Crystal  Symmetry  Case  Method  Result
AlAu2Mg  P4/mmm  -  DFT-r2SCAN  Au quadrupolar coupling constant C_Q (absolute value) 12.9 MHz; highest NQR transition frequency for Au 6.47 MHz
Bi2OS2  P4/nmm  Sn dopant on a Bi site, site 2c at 0.25 0.25 0.63  DFT-HSE06  (+/0) defect level above the top of the valence band 0.46 eV; (+/0) defect level below the bottom of the conduction band 0.82 eV; (0/−) defect level above the top of the valence band 0.55 eV; (0/−) defect level below the bottom of the conduction band 0.73 eV
Ta3LaO9  Pnma  at 300 K  DFT-r2SCAN  lattice heat conductivity 2.9 W/mK; phonon thermal conductivity of the isotopically pure crystal 3.0 W/mK; lattice thermal conductivity including grain-boundary scattering (100 nm grains) 2.7 W/mK; lattice thermal diffusivity 1.1 mm²/s; heat-capacity-weighted anharmonic linewidth-to-frequency ratio in percent 3.6
ZnAuSr  C2/m  -  DFT-r2SCAN  electric field gradient (EFG) V_zz at gold nuclei 11.4 ×10²¹ V/m²; asymmetry parameter of the electric field gradient at Au 0.46